* ZrSnTeS3, sheet: DFT (r2SCAN) cell length a 3.680 angstrom, b 6.702 angstrom, height difference Δz between the highest and lowest atoms 3.399 angstrom
* Hf3Pd4Ge2Si2 [C2/m]: DFT (r2SCAN) cell length a 7.879 angstrom, b 13.22 angstrom, unit-cell parameter c 3.981 angstrom
* Nb5In [P4/mmm, No. 123], neutral vacant In site (VIn), 24-atom cell, In-rich: DFT (r2SCAN) formation energy E_f 2.71 eV
* Pt3Ni4 [R3m]: WC magnetic moment 0.51 μB/atom
* TlCdFBr2 [P21/m, No. 11], free-standing 2D crystal, 1 layer: hybrid DFT (HSE06) CBM depth below vacuum 2.88 eV
* Cd4SnGeO8 [F-43m, No. 216], neutral Ge antisite on the Sn site (GeSn), 56-atom cell: r2SCAN+D3(BJ) calculated maximum bandgap in the neighbourhood of the Fermi energy 1.061 eV, calculated energy gap between occupied and unoccupied states 1.061 eV
* Sc2Ru6B [Fm-3m, No. 225]: HSE12s electronic density of states near the Fermi level (within about 0.4 eV) 0.784 states/eV per atom
* Ag2GeSSe2(0 1 0) slab [Cmc21, No. 36], 3.6 Å film: hybrid DFT (HSE06) calculated smallest valence-to-conduction band gap at the same k-point 2.471 eV
* FrCuO2(1 0 0) slab [Cmcm, No. 63], 11.0 Å film: DFT (r2SCAN) CBM depth below vacuum 2.51 eV
* cubic InAs [F-43m, No. 216], Ag-for-In substitution (AgIn), 1 in 16: DFT (r2SCAN) (remark: doubtful) ΔE_sub 1.98 eV
* Cu2In2Sb(0 1 0) slab [C2/m, No. 12], 11.5 Å film: DFT (r2SCAN) electronic density of states near the Fermi level (within about 0.2 eV) 0.339 states/eV per atom
* L12 NbRu3, La-for-Nb substitution (LaNb), 1 in 8: hybrid DFT (HSE06) (remark: doubtful) ΔE_sub 2.40 eV
* 6H-SiC, Te-for-Si substitution (TeSi) (site 1 of 3), 1 in 24: r2SCAN+rVV10 ΔE_sub 7.80 eV
* MgB4 [Pnma], Bi substituting for Mg, 1 in 8: DFT (r2SCAN) ΔE_sub 5.10 eV
* Ta4WSe10 [Cm, No. 8], free-standing 2D crystal, 1 layer: r2SCAN+D3(BJ) heat of formation -0.77 eV/atom
* Y3RhGa3Sn2, slab cut parallel to the (10-10) plane, about 12 Å thick (on the ordered crystal's own axes): HSE12s WF 3.44 eV
* SrRhGe3 [I4mm]: PET-OMat-S (machine-learned potential) (remark: without LO-TO splitting) ω_max(Γ) 229 1/cm
* In2SnTeO8 [Cmmm, No. 65]: hybrid DFT (HSE06) cell length a 6.642 angstrom, b 6.967 angstrom, unit-cell parameter c 6.396 angstrom, density 6.777 g/cm3, mean nearest-neighbour distance 1.966 angstrom, minimum interatomic distance 1.909 angstrom
* wurtzite MgSe, Bi-for-Se substitution (BiSe), 1 in 36: DFT-PBEsol total spin magnetic moment of the cell 1 μB, largest single-site spin moment (m_max) 0.305 μB
* BaGa2O4 [Fd-3m, No. 227]: MACE-MPA-0 (machine-learned potential) heat of formation -1.99 eV/atom
* Pb5S2Se2Te [Cm], neutral S-on-Se antisite (site 2 of 2), 30-atom cell: hybrid DFT (HSE06) calculated maximum bandgap in the neighbourhood of the Fermi energy 0.989 eV, calculated energy gap between occupied and unoccupied states 0.989 eV
* InSb3S2Te4 [P1, No. 1], free-standing 2D crystal, 1 layer: r2SCAN+D3(BJ) average electron effective mass 0.46 m₀
* VPd(0 0 1) slab [P4/nmm, No. 129], 11.9 Å film: HISS (remark: doubtful) electronic density of states near the Fermi level (within about 0.2 eV) 0.857 states/eV per atom
* IrIn2O6 [Pnnm], neutral O vacancy (next to 1 Ir), 36-atom cell: DFT (r2SCAN) largest displacement magnitude among host-lattice atoms 0.253 angstrom